orthorhombic Ga12Sn3Sb6Te2S (space group No. 42) was studied in MACE-MPA-0+D3(BJ) (machine-learned potential), where its formation enthalpy equals -0.11 eV atom⁻¹.
hexagonal Cu3In (space group No. 194) was studied in DFT (PBEsol), where its formation enthalpy equals -0.01 eV atom⁻¹.
Within DFT (PBEsol), orthorhombic RbAlS2 (space group No. 40) is found to have a formation enthalpy of -1.30 eV atom⁻¹.
Within vdW-DF-C09, orthorhombic Nb6AlSi2C3 (space group No. 63) (remark: doubtful: it includes the strain energy of another functional's geometry) is found to have a formation enthalpy of -0.62 eV atom⁻¹.
Within LAK, Sn2Ge5Se5Te2 (space group Imm2) (remark: doubtful: it includes the strain energy of another functional's geometry) is found to have a formation enthalpy of -0.07 eV atom⁻¹.
monoclinic Cs4Pb3GeSb4 (space group No. 8) was studied in DFT (r2SCAN), where its formation enthalpy equals -0.41 eV atom⁻¹.
Within hybrid DFT (HSE06), monoclinic Eu2CN2Cl2 (space group No. 12) (remark: doubtful: it includes the strain energy of another functional's geometry) is found to have a formation enthalpy of -1.63 eV atom⁻¹.
Ta2S (space group P4/nmm) was studied in r²SCAN+SOC (remark: doubtful: it includes the strain energy of another functional's geometry), where its formation enthalpy equals -0.69 eV atom⁻¹.
A nanosheet of trigonal Nb2CSe2 (space group No. 164) (thickness 1 layer) was studied in r²SCAN+D3(BJ), where its formation enthalpy equals -0.87 eV atom⁻¹.
monoclinic VSnS2Se2 (space group No. 6) was studied in BEEF-vdW (remark: doubtful: it includes the strain energy of another functional's geometry), where its formation enthalpy equals -0.49 eV atom⁻¹.
tetragonal Mg4PtCu (space group No. 97) was studied in r²SCAN+D3(BJ)-ATM, where its formation enthalpy equals -0.42 eV atom⁻¹.
orthorhombic Fe4Pd3Pt2 (space group No. 44) was studied in DFT (PBEsol), where its formation enthalpy equals -0.07 eV atom⁻¹.
In7N2P3As2 (space group Cm) was studied in DFT (LDA) (remark: doubtful: it includes the strain energy of another functional's geometry), where its formation enthalpy equals -0.10 eV atom⁻¹.
tetragonal AgIn8 (space group No. 139) was studied in GAM (remark: doubtful: it includes the strain energy of another functional's geometry), where its formation enthalpy equals 0.02 eV atom⁻¹.
Within hybrid DFT (HSE06), HfV2O6 (space group C2/m) is found to have a formation enthalpy of -2.94 eV atom⁻¹.
monoclinic Li4Sc3InTe8 (space group No. 12) was studied in MS0 (remark: doubtful: it includes the strain energy of another functional's geometry), where its formation enthalpy equals -1.07 eV atom⁻¹.
Within r²SCAN+rVV10, 6H-BaRuO3 (space group P63/mmc) is found to have a formation enthalpy of -2.08 eV atom⁻¹.
triclinic MnFe2Co2 (space group No. 2) was studied in MACE-MPA-0 (machine-learned potential), where its formation enthalpy equals 0.04 eV atom⁻¹.
Within DFT (PBEsol), rhombohedral FePt2Ni2 (space group No. 160) is found to have a formation enthalpy of -0.03 eV atom⁻¹.
A nanosheet of orthorhombic ordered W0.5Mo0.5Te2 (space group No. 35) (thickness 1 layer) was studied in MS1 (remark: doubtful: it includes the strain energy of another functional's geometry), where its formation enthalpy equals -0.17 eV atom⁻¹.
tetragonal NiCu4 (space group No. 139) was studied in DFT (r2SCAN), where its formation enthalpy equals 0.02 eV atom⁻¹.
Within hybrid DFT (HSE06), cubic RhNiZn2 (space group No. 225) (remark: doubtful: it includes the strain energy of another functional's geometry) is found to have a formation enthalpy of -0.44 eV atom⁻¹.
hexagonal Au2In3 (space group No. 194) was studied in DFT (r2SCAN), where its formation enthalpy equals -0.30 eV atom⁻¹.
hexagonal Hf3Cu4Ge2 (space group No. 189) was studied in r²SCAN-L, where its formation enthalpy equals -0.41 eV atom⁻¹.